Computed values

Compound & System & Theory & Remark & E$_{reaction}$ (passivation, H$_2$ reservoir) at E$_F$ = E$_{midgap}$ of amorphous InGaZn$_4$O$_7$, negative for exothermic [eV] \\
\hline
O-site C with added H close to the a-HfO$_2$/a-InGaZn$_4$O$_7$ interface & 3.7 Å from interface 1 on the amorphous InGaZn$_4$O$_7$ side & DFT-r2SCAN & one site in one model; includes a wider rearrangement of the stack; an unsure charge correction; the passivant doesn't stay bonded at the defect; not checked against measurements & -1.21 \\